DFT results

magnesium silver mercury telluride MgAgHg2Te4 in Ama2
functional: SOGGA
formation enthalpy: -0.2 eV/atom

terbium copper carbide TbCuC2 in Amm2
functional: r²SCAN
formation enthalpy: -0.2 eV/atom

AlBiO3 in C2/m
functional: GGA-PBEsol
formation enthalpy: -2.2 eV/atom

GaAlBSb3 in Cc, P1 order with 71% unlike pairs
functional: HSE
formation enthalpy: 0.0 eV/atom

Ti-Pt-Sn compound TiPtSn in P63/mmc
functional: MS-B86bl
formation enthalpy: -0.7 eV/atom

Cu9In2Ge in I4/mmm, I4/mmm order with 67% unlike pairs
functional: r2SCAN+SOC
remark: doubtful: it includes the strain energy of another functional's geometry
formation enthalpy: 0.0 eV/atom

RbKSc2Sb2O in I4mm
functional: WC
remark: doubtful: it includes the strain energy of another functional's geometry
formation enthalpy: -1.4 eV/atom

cesium copper hafnium telluride Cs2Cu2HfTe4 in C222
functional: r²SCAN
formation enthalpy: -0.8 eV/atom

titanium tungsten tantalum carbide TiW2TaC4 in P2/m
functional: rSCAN
remark: doubtful: it includes the strain energy of another functional's geometry
formation enthalpy: -0.4 eV/atom

Sr-Ca-Zn compound Sr4CaZn in P4/mmm
functional: PET-OMAD-S (machine-learned potential)
formation enthalpy: 0.0 eV/atom

barium ruthenium magnesium nitride Ba2RuMgN in P4/mmm
functional: r2SCAN+SOC
formation enthalpy: -0.2 eV/atom

Pd-Ag-Au compound Pd4AgAu2 in C2/m
functional: r²SCAN
formation enthalpy: -0.1 eV/atom

TiNi7 in P-6m2
functional: GGA-PBEsol
formation enthalpy: -0.2 eV/atom

CuBSeS in P-4
functional: r²SCAN
formation enthalpy: -0.3 eV/atom

Nb3WCN2 in Imm2
functional: RPA@r2SCAN
formation enthalpy: -0.7 eV/atom

cadmium gallium bismuth selenide CdGaBiSe in R3m
functional: PET-OMat-S (machine-learned potential)
formation enthalpy: -0.3 eV/atom

thallium iron tin telluride Tl2FeSnTe4 in I-42m
functional: GGA-PBEsol
formation enthalpy: -0.1 eV/atom

lanthanum cobalt silicide LaCoSi2 in Cmcm
functional: GGA-PBEsol
formation enthalpy: -0.8 eV/atom

Bi6O8S in R-3
functional: MACE-MPA-0 (machine-learned potential)
formation enthalpy: -1.3 eV/atom

vanadium cobalt gallium telluride V3CoGaTe8 in R3m
functional: GGA-PBEsol
formation enthalpy: -0.3 eV/atom

ordered InTe0.25Se0.25S0.5 in P1
functional: MACE-MPA-0+D3(BJ) (machine-learned potential)
formation enthalpy: -0.5 eV/atom

Mg-Pd-Ga compound MgPd2Ga in Fm-3m
functional: MS1
formation enthalpy: -0.8 eV/atom

scheelite-type samarium arsenate
functional: MACE-MPA-0 (machine-learned potential)
formation enthalpy: -2.5 eV/atom

Sn2PTeSe3 in C2
functional: r²SCAN
formation enthalpy: -0.1 eV/atom

IrPtNi2Al4 in I4mm
functional: AM05
remark: doubtful: it includes the strain energy of another functional's geometry
formation enthalpy: -0.8 eV/atom

europium rhenium germanide EuRe4Ge2 in Pnnm
functional: PBE+U
formation enthalpy: -0.1 eV/atom

Co2P (dicobalt phosphide) in I4/mmm
functional: GGA-PBEsol
formation enthalpy: -0.7 eV/atom
lab value: Co2P (Pnma): formation enthalpy -45 kcal/mol, or -0.65 eV/atom (298 K)

cesium lead antimonide Cs3PbSb3 in Cm
functional: DFT-LDA
remark: doubtful: it includes the strain energy of another functional's geometry
formation enthalpy: -0.4 eV/atom

GeSi5N8 in F-43m
functional: AM05
formation enthalpy: -0.9 eV/atom

C2H4N4 in P21/c
functional: r2SCAN+rVV10
remark: doubtful: it includes the strain energy of another functional's geometry
formation enthalpy: -0.1 eV/atom

Sr3MoS6 in C2/m
functional: r²SCAN
formation enthalpy: -1.5 eV/atom

aluminum gallium oxide AlGaO3 in C2/c
functional: SevenNet-l3i5 (machine-learned potential)
formation enthalpy: -2.4 eV/atom